Simulation summary

compound & space group & system & theory & remark & result \\
\hline
Sr3Co2O4Cl2 & I4/mmm & (101) surface, 3.8 Å film & HSE06 & - & net magnetization 0.55 μB/atom \\
okayamalite (Ca$_2$B$_2$SiO$_7$) & - & (100) surface, 10.6 Å thin film & HSE06 & - & ionization energy 7.09 eV \\
Bi$_2$S$_2$Te & R$\bar{3}$m, #166 & two-dimensional crystal, 3 monolayers & HSE06+D3 & - & cleavage energy E$_{cl}$ 0.23 J/m² \\
ZrGaAl$_2$ & I4/mmm, #139 & neutral Al vacancy ($\mathrm{V_{Al}}$), 36-atom cell, chemical potentials of the pure elements & r²SCAN & - & formation energy 2.64 eV \\
Ru$_2$CoNi & P$\bar{6}$m2, #187 & (11$\bar{2}$0) surface, 7.8 Å thin film & OFR2 & - & WF 4.47 eV \\
Ta$_3$MoGa$_2$C$_2$ & P3m1, #156 & Ge on the Ga site ($\mathrm{Ge_{Ga}}$) (next to 6 Ga and 6 Ta), 1/8 substitution & HSE06 & - & DOS near E$_F$ (about ±0.4 eV) 0.332 states/eV per atom \\
FeSi2 & P4/mmm & (110) surface, 11.4 Å film & optB86b-vdW & doubtful: it includes the strain energy of another functional's geometry & surface formation energy 1.94 J/m² \\
ordered MgAl$_{0.5}$In$_{1.5}$Te$_4$ & C2, #5 & - & PET-OMAD-S (machine-learned potential) & - & heat of formation -0.44 eV atom⁻¹ \\